Calculated properties

formula  space group  method  density [g/cm³]
La2In3Si  Pmm2  r2SCAN  6.54